Calculated properties

first intermediate in the aqueous cleavage of the Si-Si bond of Si(OH)3-SiF3 (a cluster model of silicon) by OH⁻, 3 further explicit waters, etchant at 1 mol/L, associative path; at this point: adduct by B3LYP-D4/C-PCM -> silicon–silicon separation along the bond to the leaving group 2.434 angstrom
the second transition state in the aqueous cleavage of the Si-Si bond of SiH2-SiH2 in the ring SiH2(SiH2)4 (a cluster model of amorphous silicon) by OH⁻, 3 further explicit waters, etchant at 1 mol/L, associative path; at this point: Si-Si breaks by B3LYP-D4/C-PCM -> silicon–silicon separation along the bond to the leaving group 2.494 angstrom, imaginary frequency magnitude 104 cm⁻¹
second transition state in the aqueous oxidation of the Si-Si bond of Si(OH)3-Si(SiH3)2GeH3 (a cluster model of SiGe) by peracetic acid, 3 further explicit waters, etchant at 1 mol/L, multistep oxidation; at this point: H transfer by B3LYP-D4/C-PCM -> silicon–silicon separation along the bond to the leaving group 2.369 angstrom, imaginary frequency magnitude 542 cm⁻¹
second transition state in the aqueous oxidation of the Si-Si bond of SiF3-SiH2OH (a cluster model of silicon) by H2O2, 3 further explicit waters, etchant at 1 mol/L, multistep oxidation; at this point: H transfer by B3LYP-D4/C-PCM -> silicon–silicon separation along the bond to the leaving group 2.343 angstrom, imaginary frequency magnitude 416 cm⁻¹